DFT results

rev-vdW-DF2 predicts that the reaction WO2Cl2* → WO2Cl* + Cl* on Si-terminated tetragonal WSi2(112) precovered with 5.6 I per nm² (1.24 nm² cell) (remark: the saddle has no imaginary mode on a rigid slab; the surface itself rearranges; counts from the reactant's rearranged layer; the top may be too high, as its layer is in a higher form than the reactant's; may include a further rebuilding of the surface) has a transition-state W–Cl bond length for the bond being broken of 3.14 Å, a net charge on the adsorbate at the saddle point (Bader partitioning) of -2.82 e and a ZPE correction to Ea,fwd of -0.01 eV.